{"formula": "orthorhombic AsMn2P", "sg": "Pmn2_1", "xc": "r²SCAN", "magnetization M [Bohr magnetons per atom]": 0.9}
{"formula": "trigonal hafnium tantalum tin sulfide (HfTaSnS6)", "sg": "P3m1", "case": "F dopant on a S site (F_S) (site 3 of 6), 1 in 24", "xc": "HSE06+D3(BJ)", "substitution energy [eV]": -1.2}